Simulation summary

[HISS] interstitial O atom in the vicinity of the a-ZrO2/a-SiO2 interface, on the a-ZrO2 side, 0.6 Å from interface 1, bonds: 2 O at charge +2, 2 Si and 1 Zr at charge -2 (remark: one site in one model; shallow levels aren't counted; includes a wider rearrangement of the stack; the defect moves or rebonds away from this site; its depth differs with its charge): equilibrium trap charge state with E_F at E_v of a-ZrO2 = 2 e, stable charge q with the Fermi energy at the amorphous ZrO2 conduction-band edge = -2 e